At the DFT-PBEsol level, Mg₄Li₄As₃P (space group P-43m, no. 215) shows a volume of 19.0 Å³/atom.
At the HSE06@PBE level, the (10-10) face of cinnabar CdTe (13.1-Å-thick slab) shows a computed band gap of 1.23 eV. Experimentally, bulk CdTe (zinc blende, F-43m) has a band gap of 1.5 eV.
At the DFT-r2SCAN level, In substituting for Sn (site 2 of 3) in Ge2Sn3SiN8 (space group Pm) (1 in 6) shows a largest spin moment on one atom of 0.211 μB.
According to DFT-PBEsol, Te substituting for As in Hg2AsI (space group R3m) (1 in 7) has a substitution energy of -0.08 eV.